Computed values

Crystal  Symmetry  Case  Functional  Remark  Calculated band gap reduction [eV]  Valence-band offset relative to the perfect crystal (positive when the edge is higher) [eV]  E_CBM − E_CBM(perfect crystal) [eV]
GaAs  F-43m  intrinsic stacking fault on (111), under 3% tensile strain along the plane's normal, counting the work against that constant stress, repeated every 47 Å  r²SCAN  not checked against measurements; a shift away from the gap comes only from the repetition  0.010  0.018  0.008
BAs  No. 216  intrinsic stacking fault (ISF) on (111), under 3% tensile strain along the plane's normal, counting the work against that constant stress, repeated every 48 Å  r²SCAN  not checked against measurements; a shift away from the gap comes only from the repetition  0.002  0.038  0.036
Ge  No. 194  intrinsic I2 fault on the (0001) plane, repeated every 53 Å  HSE06 on r2SCAN geometries  a shift away from the gap comes only from the repetition  -0.026  -0.017  0.008
CdTe  No. 216  (111) CTB, a rotation twin, under 3% compressive strain along the plane's normal, counting the work against that constant stress, repeated every 36 Å  HSE06 on r2SCAN geometries  not checked against measurements; a shift away from the gap comes only from the repetition  -0.012  -0.006  0.007
ZnSe  No. 216  intrinsic stacking fault (ISF) on (111), under 3% tensile strain along the plane's normal, counting the work against that constant stress, repeated every 47 Å  HSE06 on r2SCAN geometries  not checked against measurements; a shift away from the gap comes only from the repetition  -0.001  0.005  0.006
GaSb  No. 216  intrinsic stacking fault (ISF) on (111), repeated every 50 Å  HSE06 on r2SCAN geometries  a shift away from the gap comes only from the repetition  0.005  0.016  0.011
ZnS  No. 216  (111) CTB, a rotation twin, under 2% compressive biaxial strain in the plane, repeated every 34 Å  HSE06 on r2SCAN geometries  not checked against measurements; a shift away from the gap comes only from the repetition  -0.002  0.003  0.005
BeO  P63mc  prismatic stacking fault on (11-20), with a shift of 1/2[1-101], repeated every 30 Å  TASK on r2SCAN geometries  not checked against measurements  0.248  0.048  -0.200
AlN  No. 186  I1 stacking fault on (0001), under 2% compressive biaxial strain in the plane, repeated every 48 Å  r²SCAN  not checked against measurements  0.251  0.061  -0.190
BN  F-43m  coherent twin boundary on (111), a rotation twin, under 3% compressive strain along the plane's normal, counting the work against that constant stress, repeated every 34 Å  TASK on r2SCAN geometries  not checked against measurements; a shift away from the gap comes only from the repetition  -0.069  -0.007  0.061
InN  P63mc  inclusion of four cubically stacked layers on (0001), both faces together, repeated every 57 Å  r²SCAN  not checked against measurements; a shift away from the gap comes only from the repetition  0.080  0.090  0.010